Hf4Mn2In5 in #10 by DFT-r2SCAN → minimum site-exchange energy of two unlike atoms 1.00 eV